Within SCAN, NaFeO₆Cl (space group No. 149) (remark: doubtful: it includes the strain energy of another functional's geometry) is found to have an E_form of -0.58 eV per atom.
Within PET-OMAD-S (machine-learned potential), TaTi₃Au₂ (space group No. 38) is found to have a Hill-averaged shear modulus GH of 39.07 GPa, a Young's modulus (Voigt–Reuss–Hill average) of 107.6 GPa, a Hill-averaged Poisson ratio of 0.377, a longitudinal acoustic velocity (polycrystalline average) of 4.062 km s⁻¹, a polycrystalline transverse sound velocity of 1.804 km s⁻¹ and an elastic Debye temperature θD of 237.8 K.
Cu3Au-type Pt₃Pb was studied in PBEsol, where its density of states N(E) averaged over approximately EF ± 0.2 eV equals 0.297 states/eV per atom and its Fermi velocity averaged over the Fermi surface equals 2.969 10⁵ m/s.
SrKTlO₂ (space group No. 12) was studied in LDA (VWN), where its calculated band gap equals 1.91 eV.
Within PBEsol, Ge₅Si₃ (space group No. 6) (+2.4% biaxial strain parallel to (001)) is found to have a lowest optical-branch frequency at the BZ center (negative for an imaginary mode) of 62.06 cm^-1.
Within AM05, Ta2Nb3Mn (space group R-3m) (remark: doubtful: it includes the strain energy of another functional's geometry) is found to have an E_form of 0.06 eV per atom.
Within CAM-B3LYP, Cd₄SSe₂Te (space group No. 156) is found to have a calculated direct gap Eg,dir of 3.324 eV.
Within TPSS, Y₃ScC₂S₂ (space group No. 156) (remark: doubtful: it includes the strain energy of another functional's geometry) is found to have an E_form of -1.44 eV per atom.
Within PET-MAD-S 1.6 (machine-learned potential), Zn₃S₂Se (space group No. 186) is found to have a Tr(κL)/3 at 300 K of 16.93 W/mK, a lattice thermal conductivity perpendicular to the c axis at 300 K of 17.75 W/mK, a lattice thermal conductivity κL along c at 300 K of 15.31 W/mK and an average lattice thermal conductivity of the isotopically pure crystal at 300 K of 17.84 W/mK.
Cu₂SnSiAs₄ (space group No. 121) was studied in r2SCAN, where its density of states N(E) averaged over approximately EF ± 0.4 eV equals 0.371 states/eV per atom and its maximum phonon frequency at Γ (simulation cell) equals 399.9 cm^-1.
Within HSE06, WPt2Cu (space group P4/mmm) (remark: doubtful: it includes the strain energy of another functional's geometry) is found to have an E_form of -0.30 eV per atom.
Within r2SCAN+D3(BJ)-ATM, LaSc₂Ga₃ (space group No. 123) (-1.6% biaxial strain parallel to (001)) is found to have a density of states N(E) averaged over approximately EF ± 0.2 eV of 0.444 states/eV per atom, a strain energy Es of 3.640 meV per atom and an average in-plane stress (tensile positive) of -1.764 GPa.